Computed values

r²SCAN+rVV10 run on C₉H₁₅N₃O₆S (No. 2) finished: energy above the convex hull = 113 meV atom⁻¹, cohesive energy E_c = 4.62 eV per atom, theoretical density = 1.66 g/cm^3
r²SCAN+rVV10 run on Rb2CuScBr6 (Fm-3m) finished: E_f = -1.65 eV per atom
r²SCAN+rVV10 run on Cs6 O1 Te2 (No. 225) finished: mean net atomic charge of Cs from Bader analysis = 0.72 e, mean net atomic charge of O from Bader analysis = -1.41 e, mean net atomic charge of Te from Bader analysis = -1.46 e
DFT-r2SCAN run on Ag1 Au1 In3 Pt1 Y3 (No. 174) finished: ε_2^inter(3 eV) = 17, ε_2^inter(5 eV) = 6.1